Crystal; Space group; measured; Theory; Result
La5Rh3; Pnma; -; DFT-r2SCAN; "calculated density 7.47 g/cm^3; E_compound − E_competing phases 48 meV atom⁻¹; cohesive energy (E_coh) 5.13 eV/atom; density of states at the Fermi energy 0.68 per eV per atom"
Sr2Pb; Pnma; -; DFT-r2SCAN; "calculated density 5.35 g/cm^3; E_compound − E_competing phases 33 meV atom⁻¹; cohesive energy (E_coh) 2.82 eV/atom"
(NH4)2K10NaZn6RhF28; P1; -; r2SCAN+rVV10; "calculated density 3.49 g/cm^3; cohesive energy (E_coh) 3.84 eV/atom"
AuSb4Te7; P-3m1; -; r2SCAN+D4; "calculated density 6.99 g/cm^3; E_compound − E_competing phases 24 meV atom⁻¹; density of states at the Fermi energy 0.28 per eV per atom"
Ag3Cd2In; P2/c; -; DFT-r2SCAN; "calculated density 9.58 g/cm^3; cohesive energy (E_coh) 2.25 eV/atom; density of states at the Fermi energy 0.27 per eV per atom"
NaBi2; P6/mmm; -; r2SCAN+rVV10; "calculated density 7.98 g/cm^3; E_compound − E_competing phases 74 meV atom⁻¹; cohesive energy (E_coh) 2.26 eV/atom; density of states at the Fermi energy 0.44 per eV per atom"
CuCd3AlTe5; P1; -; r2SCAN+rVV10; "calculated density 5.65 g/cm^3; E_compound − E_competing phases 8 meV atom⁻¹; cohesive energy (E_coh) 2.90 eV/atom"
B8 magnesium telluride; -; "MgTe (phase not stated): cohesive energy 2.86 eV per atom (heats of formation); MgTe (wurtzite, P63mc): density 3.85 g/cm³"; r2SCAN+rVV10; "calculated density 4.85 g/cm^3; cohesive energy (E_coh) 3.17 eV/atom"
wolframite-type iron(II) molybdate; -; FeMoO4 (β (MnMoO4 type, monoclinic), C2/m): density 4.368 g/cm³ (X-ray density); r2SCAN+U; "calculated density 5.54 g/cm^3; E_compound − E_competing phases 20 meV atom⁻¹"
KTlSe; R3m; -; r2SCAN+rVV10; "calculated density 5.28 g/cm^3; E_compound − E_competing phases 31 meV atom⁻¹; cohesive energy (E_coh) 2.84 eV/atom"
antifluorite diberyllium boride; Fm-3m; density 1.89 g/cm³ (cubic); DFT-PBEsol; "calculated density 2.03 g/cm^3; E_compound − E_competing phases 97 meV atom⁻¹; density of states at the Fermi energy 0.25 per eV per atom"
Li4Au2InSn; R3m; -; DFT-r2SCAN; "calculated density 8.00 g/cm^3; E_compound − E_competing phases -1 meV atom⁻¹; cohesive energy (E_coh) 2.89 eV/atom; density of states at the Fermi energy 0.27 per eV per atom"
oxygen monofluoride; C2/c; OF (solid): density 1.912 g/cm³ (108 K, solid state); r2SCAN+rVV10; "calculated density 2.23 g/cm^3; E_compound − E_competing phases -51 meV atom⁻¹; cohesive energy (E_coh) 1.96 eV/atom"
GeSi2As; P-3m1; -; r2SCAN+D4; calculated density 3.82 g/cm^3
Mo3FeNi2N; Fd-3m; -; DFT-r2SCAN; "calculated density 9.38 g/cm^3; E_compound − E_competing phases 38 meV atom⁻¹; cohesive energy (E_coh) 5.29 eV/atom; density of states at the Fermi energy 0.78 per eV per atom"
Er2VO5; Pnma; -; r2SCAN+U; "calculated density 7.53 g/cm^3; E_compound − E_competing phases -4 meV atom⁻¹"
Cs4VSe4; I4_1/acd; -; DFT-r2SCAN; "calculated density 4.36 g/cm^3; E_compound − E_competing phases 18 meV atom⁻¹; cohesive energy (E_coh) 3.24 eV/atom"
Na3AsTe3; P2_13; -; r2SCAN+rVV10; "calculated density 4.17 g/cm^3; E_compound − E_competing phases 10 meV atom⁻¹; cohesive energy (E_coh) 2.71 eV/atom"
GaTiS2; P6_3/mmc; -; DFT-r2SCAN; "calculated density 3.75 g/cm^3; cohesive energy (E_coh) 4.40 eV/atom; density of states at the Fermi energy 0.503 per eV per atom"
Rb11Ag3O5; R3m; -; r2SCAN+rVV10; "calculated density 4.52 g/cm^3; cohesive energy (E_coh) 2.55 eV/atom; density of states at the Fermi energy 0.119 per eV per atom"
YBeAl; P-6m2; -; DFT-PBEsol; "calculated density 3.73 g/cm^3; E_compound − E_competing phases 92 meV atom⁻¹; density of states at the Fermi energy 0.68 per eV per atom"
Ba3CaRh4Ge4H4; P4/mmm; -; DFT-r2SCAN; "calculated density 6.09 g/cm^3; cohesive energy (E_coh) 4.17 eV/atom; density of states at the Fermi energy 0.24 per eV per atom"
Sr4Ti4N7; P-42m; -; DFT-r2SCAN; "calculated density 4.55 g/cm^3; E_compound − E_competing phases 70 meV atom⁻¹; cohesive energy (E_coh) 5.44 eV/atom; density of states at the Fermi energy 0.12 per eV per atom"
SrAgAl3; I4mm; -; DFT-r2SCAN; "calculated density 4.21 g/cm^3; E_compound − E_competing phases -4 meV atom⁻¹; cohesive energy (E_coh) 3.39 eV/atom; density of states at the Fermi energy 0.34 per eV per atom"